r2SCAN+rVV10 on r2SCAN geometries predicts that the recoil ejection of Br from the surface of HBr-modified Si(100) (1.7 HBr nm⁻² added to the bare p(2×2) buckled-dimer surface) (primary knock-on atom Br in the topmost position, 1 Br–Si bond to the slab, directed along the normal toward vacuum, 1.18 nm² cell, 0 K) (remark: the same calculation in r2SCAN missed its lab check on differences between elements' cohesive energies) has an unrelaxed removal energy of neutral Br (all atoms fixed) of 3.76 eV. RPBE on r2SCAN geometries predicts that the recoil ejection of O from the surface of rearranged form of amorphous SiO2 with OH (PKA: O with 2 O–Si bonds to the surface, depth from topmost atom: 1.59 Å, direction: outward normal, cell: 1.45 nm², temperature: 0 K) (remark: not checked against measurements; a learned potential made the glass) has an unrelaxed removal energy of neutral O (all atoms fixed) of 8.59 eV.